Calculated properties

Q: What does DFT (PBE) give for V_Sc (q = 0) in Sc2ZnS4 thiospinel (supercell of 28 atoms) (remark: doubtful: the moment doesn't fit the electron count, so bands are partly filled on this k-mesh)?
A: The net spin magnetic moment per cell is 2.005 μ_B and the maximum site-projected spin moment is 0.255 μ_B.

Q: What does revTPSS give for V_N (q = 0) (next to 3 In and 3 Sc) in ScInGaN3 (space group P3m1) (supercell of 24 atoms) (remark: doubtful: the moment doesn't fit the electron count, so bands are partly filled on this k-mesh)?
A: The net spin magnetic moment per cell is 0.781 μ_B and the maximum site-projected spin moment is 0.094 μ_B.

Q: What does DFT (PBE) give for V_Ga (q = 0) in spinel CdGa2O4 (supercell of 28 atoms)?
A: The net spin magnetic moment per cell is 3 μ_B and the maximum site-projected spin moment is 0.447 μ_B.

Task: estimate the optB88-vdW result for a neutral N vacancy in AlBNP (space group R3m) (28-atom cell).
Answer: net spin magnetic moment per cell 1 μ_B and maximum site-projected spin moment 0.216 μ_B

Q: What does DFT-LDA give for S_P in a sheet of BP (1-in-16 replacement) (remark: doubtful: the moment doesn't fit the electron count, so bands are partly filled on this k-mesh)?
A: The net spin magnetic moment per cell is 0.506 μ_B and the maximum site-projected spin moment is 0.061 μ_B.

Task: estimate the PW91 result for Zn substituting for In (site 1 of 3) in In3Ga2AlN6 (space group P3m1) (16.7% Zn) (remark: doubtful).
Answer: net spin magnetic moment per cell 0.205 μ_B and maximum site-projected spin moment 0.188 μ_B

Task: estimate the DFT (PBEsol) result for Ge_i (q = 0) in SnGe2 (space group P-6m2) (supercell of 36 atoms) (remark: doubtful).
Answer: net spin magnetic moment per cell 0.362 μ_B and maximum site-projected spin moment 0.079 μ_B

Q: What does DFT (PBE) give for a neutral I vacancy (4-fold site) in CsCu2I3 (space group Cmcm) (24-atom cell)?
A: The net spin magnetic moment per cell is 0.966 μ_B and the maximum site-projected spin moment is 0.074 μ_B.